[r²SCAN+rVV10] interface between Na(110) and polar orthorhombic hafnia-structured HfO2(210): interface spacing = 1.73 angstrom